We ran r2SCAN on r2SCAN+rVV10 geometries on a surface Ir atom (bonded to 9 Ir, and to N of the adsorbate; 0.2 Å above the adsorbate-free surface's top heavy atom; one of 2 alike) beside intact adsorbed Hf(NEtMe)4 on bare Ir(111) (coverage 0.63 per nm²) and found that its Bader charge of Ir (ground state) is 0.13 e and its Bader charge of Ir (with the core hole, counting its charge) is -0.03 e.